Calculations on a Ta-for-W substitution in ordered W0.5Mo0.5Ni (P4/mmm) (substitution level 1/8) with r²SCAN yield a density of states within about 0.4 eV of the Fermi energy of 0.892 states/eV per atom.

With HSE06, we obtain for Co substituting for Fe in V3Fe (Pm-3n) (1 in 8) a density of states within about 0.4 eV of the Fermi energy of 0.521 states/eV per atom.

With r²SCAN, we obtain for Al substituting for Zn in Ba4AgZn (P4/mmm) (1 in 4) (remark: doubtful: the average over energy may be far from the value at the Fermi level itself, and can even change the other way) a density of states within about 0.4 eV of the Fermi energy of 0.980 states/eV per atom.

Calculations on a Mn-for-Fe substitution (next to 4 Co and 4 Fe) in inverse Heusler Fe2CoGe (substitution level 1/16) with r²SCAN yield a density of states within about 0.4 eV of the Fermi energy of 0.644 states/eV per atom, a near-EF spin polarization of -33.34 %, a total spin magnetic moment of the cell of 46.66 μB and a max. atomic spin moment ms of 3.119 μB.